[r²SCAN+DMFT at 600 K with no U on the anions] Ti4O3N (space group Pm-3m): DMFT optical conductivity integrated up to 0.5 eV, normalized to the band-structure value = 78 %, T_vis of a 10 nm film from DMFT = 58 %, DMFT-calculated solar-weighted absorptance of the optically smooth metal = 15 %, DMFT-calculated linear absorption coefficient for 633 nm light = 71.5 per μm, DMFT reflectance at 633 nm = 87 %, band gap in the paramagnetic state (DMFT optics) = 0.0 eV
[r²SCAN+DMFT at 600 K with no U on the anions] monoclinic Ti2N2F (space group C2/c): DMFT optical conductivity integrated up to 0.5 eV, normalized to the band-structure value = 86 %, T_vis of a 10 nm film from DMFT = 65 %, DMFT-calculated solar-weighted absorptance of the optically smooth metal = 72 %, DMFT-calculated linear absorption coefficient for 633 nm light = 18.7 per μm, DMFT reflectance at 633 nm = 23 %, band gap in the paramagnetic state (DMFT optics) = 0.0 eV